Computed values

gas-phase reaction InCl3(AsH3) → InCl3 + AsH3; ωB97M(2)//PBE0-D3(BJ) (remark: this method missed its lab check); bond dissociation energy at 298 K (as an enthalpy) 58.1 kJ mol⁻¹
gas-phase reaction YF3 → YF2 + F; PBE0-D3(BJ) (remark: not checked against measurements); bond dissociation energy at 298 K (as an enthalpy) 631.8 kJ mol⁻¹; entropy change of the reaction at 298 K and 1 bar 135 J/(mol K)